TiTaO4 (space group Cmm2), Sn substituting for Ti (site 2 of 3), 1 in 6; hybrid DFT (HSE06); density of states within about 0.4 eV of the Fermi level: 0.035 states/eV per atom; spin polarisation near the Fermi level: 50.11 %; net spin moment of the cell: 4 μB; largest spin moment on one atom: 0.769 μB
Co2AgNi6Cu6 (space group Fmm2, No. 42); DFT (r2SCAN); volume: 11 Å³/atom
Na2CrO4 (space group I-42m, No. 121); hybrid DFT (HSE06); formation energy: -1.8 eV/atom; vs expt.: Na2CrO4 (Cmcm): formation enthalpy = -1334 kJ/mol, or -1.975 eV/atom (298 K)
(1 0 0)-oriented Ti2Nb5Mo surface (space group I4/mmm, No. 139), 11.4 Å thick film; rev-vdW-DF2 (remark: doubtful: it includes the strain energy of another functional's geometry); surface energy: 2.3 J/m2